Simulation summary

DFT (r2SCAN) run on gallium nitride (GaN), vacant N site, charge +3, atom: Ga with 3 N at 1.87 Å, 2.3 Å from the defect finished: ground-state q_Bader(Ga) = 1.49 e, Ga Bader charge variation ΔQ with respect to the perfect lattice = -0.12 e